Computed values

tetragonal In1 Na1 Sb2 (P-421m), temperature: 600, bands: hse06, carriers: electrons, doping: 19 by AMSET without the carriers' screening of phonons (r2SCAN's bands fitted to HSE06's, with spin-orbit coupling) => electron mobility at 600 K (AMSET) 127 cm²/(V s), μe (AMSET, 600 K, second-best axis) 102 cm²/(V s), relative contribution of polar optical phonons to electron scattering in the pure crystal at 600 K 95 %, intrinsic electron–polar-phonon scattering rate at 600 K 40.9 per ps, μe (n = 10¹⁹ cm⁻³, 600 K, AMSET) 104 cm²/(V s), σ (AMSET, ne = 10¹⁹ cm⁻³, T = 600 K) 167 S/cm
trigonal Ba1 Cu2 Si1 Te4 (P3121), temperature: 600, bands: hse06, carriers: electrons, doping: 19 by AMSET without the carriers' screening of phonons (r2SCAN's bands fitted to HSE06's, with spin-orbit coupling) => electron mobility at 600 K (AMSET) 26 cm²/(V s), μe (AMSET, 600 K, second-best axis) 29 cm²/(V s), relative contribution of polar optical phonons to electron scattering in the pure crystal at 600 K 98 %, intrinsic electron–polar-phonon scattering rate at 600 K 86.2 per ps, μe (n = 10¹⁹ cm⁻³, 600 K, AMSET) 22 cm²/(V s), σ (AMSET, ne = 10¹⁹ cm⁻³, T = 600 K) 35 S/cm